Simulation summary

HSE06, on the structure from r²SCAN+rVV10, of the electrons alone, at long wavelengths run on KPb2RbS3 in Cc finished: refractive index in HSE06 = 2.136, birefringence in HSE06 = 0.261
r²SCAN run on O4TaTi in I-4m2 (remark: the magnetic order is undecided) finished: largest atomic moment = 0.54 μB, magnetisation = 0.12 T, size of the spin polarisation at Fermi level = 75 %, lead of parallel spins over the best other order = 2.4 meV per magnetic atom